First-principles data

ScRhCu<sub>2</sub> (I4/mmm, No. 139) was studied in LDA, where its density of states within about 0.2 eV of the Fermi level equals 0.285 states/eV per atom and its mean Fermi velocity equals 4.718 10⁵ m/s.
ScInCu<sub>2</sub>O<sub>4</sub> (P-3m1, No. 164) ((1,1) superlattice) was studied in r2SCAN0, where its calculated band gap equals 3.06 eV.
Within Stillinger-Weber (force field), HgZn3STe3 (P3m1) (+1.6% biaxial strain in the (10-10) plane) (remark: without LO-TO splitting) is found to have a highest zone-center phonon of 397 cm-1.
Within AM05, Mn<sub>2</sub>CoSn (F-43m, No. 216) (biaxial ε<sub>∥</sub> = -1%, (111) plane) (remark: doubtful: the run may have ended in a false, metastable or unconverged electronic or spin state) is found to have a spin polarisation near the Fermi level of -59.34 % and a largest spin moment on one atom of 3.216 μB.
LiCuInAlS<sub>4</sub> (I-4, No. 82) was studied in PBEsol, where its hole mass (harmonic mean over directions) equals 0.885 m_e, its shear modulus (Hill average) equals 24.09 GPa, its Young's modulus (Hill average) equals 63.85 GPa, its elastic constant C11 equals 78.26 GPa, its elastic constant C12 equals 50.11 GPa and its elastic constant C13 equals 51.40 GPa.
SrAuZn (Imma) was studied in revTPSS (remark: doubtful: it includes the strain energy of another functional's geometry), where its formation energy equals -0.37 eV/atom.
Within GAM, Ni<sub>2</sub>PdSi<sub>2</sub> (P4/mbm, No. 127) is found to have a formation energy of -0.90 eV/atom.
Within HSE06, CsRbH4N2 (Pm) (-3% biaxial strain in the (001) plane) is found to have a calculated smallest direct gap of 3.368 eV.
Within LDA, Fe<sub>9</sub>AlZn<sub>2</sub> (P-3m1, No. 164) is found to have a magnetic moment of 1.70 μB/atom.
Mo<sub>4</sub>N<sub>3</sub> (I4/mmm, No. 139) was studied in r2SCAN, where its formation energy equals -0.24 eV/atom.
Sn<sub>2</sub>Ge<sub>5</sub>Si (P3m1, No. 156) (ε_[0001] = -1.5%, uniaxial) was studied in HISS, where its energy relative to the unstrained cell equals 2.797 meV/atom and its uniaxial stress, positive in tension equals -2.391 GPa.
CdHgS2 (R3m) (at 6 GPa) was studied in HISS (remark: without LO-TO splitting), where its highest zone-center phonon equals 341 cm-1.